We ran r2SCAN+U on monoclinic calcium yttrium manganese oxide (CaYMn2O6) (space group P21/m) and found that its volume per atom is 10.8 A^3/atom.

When rhombohedral RbPCl6 (space group R-3m) is calculated with r2SCAN+rVV10, the density ρ is 2.53 g/cm³, the formation energy ΔE_cp relative to the most competing phases is 40 meV/atom and the cohesive energy E_c is 2.69 eV atom⁻¹.

When CrCl2 (space group Pnnm) is calculated with a test of r2SCAN+U's magnetic order (no splitting calculated), the average altermagnetic splitting ⟨ΔE⟩ from HSE06 is 0.000 eV.

When hexagonal cesium magnesium bromide (CsMgBr3) (space group P63/mmc) is calculated with DFT-HSE06, the calculated energy gap is 5.30 eV.

When LiBaSb (space group P-62m) is calculated with HSE06 with spin-orbit coupling, the calculated energy gap is 1.06 eV.

We ran DFT-r2SCAN on cubic Co-W-Ga compound Co2WGa (space group Fm-3m) and found that its maximum local magnetic moment is 1.36 μ_B, its magnetization is 0.69 T, its magnitude of the spin polarisation of the Fermi-level density of states is 91 % and its energy of the lowest non-ferromagnetic order relative to the ferromagnetic state is 75 meV per magnetic atom.

We ran DFT-r2SCAN on CeIr4Al4 (space group P4/nmm) and found that its volume per atom is 16.1 A^3/atom.

When hexagonal ytterbium magnesium boride (YbMg2B6) (space group P6/mmm) is calculated with DFT-r2SCAN, the volume per atom is 10.2 A^3/atom.

When CoMnO4H (space group P2/m) is calculated with DFT-PBE, the formation energy per atom is -1.27 eV atom⁻¹.

When triclinic Cu3Mo2O10H2 (space group P-1) is calculated with DFT-r2SCAN, the net magnetic moment μ is 0.06 μB/atom.

When monoclinic BiSr3O3I3 (space group P21/m) is calculated with DD-r2SCANH with spin-orbit coupling, the calculated energy gap is 5.53 eV.

When orthorhombic CCl2F2 (space group Fdd2) is calculated with diffusion Monte Carlo on cohesion (with LDA's fixed nodes, against r2SCAN+rVV10), the change in cohesive energy on going from DFT to diffusion QMC is -0.11 eV atom⁻¹.

We ran r2SCAN+rVV10 on SrMn2As2 (space group I4/mmm) and found that its density ρ is 5.38 g/cm³, its formation energy ΔE_cp relative to the most competing phases is -129 meV/atom and its cohesive energy E_c is 3.93 eV atom⁻¹.

When hexagonal Pt2SBr2 (space group P6222) is calculated with DFT-PBE, the density ρ is 6.95 g/cm³, the formation energy ΔE_cp relative to the most competing phases is 91 meV/atom and the cohesive energy E_c is 3.60 eV atom⁻¹.

We ran DFT-r2SCAN on YHg2 (space group I4/mmm) and found that its net magnetic moment μ is 0.08 μB/atom.

When orthorhombic lithium beryllium aluminum sulfide (LiBe2AlS4) (space group Pmn21) is calculated with DFT-r2SCAN, the formation energy per atom is -1.30 eV atom⁻¹.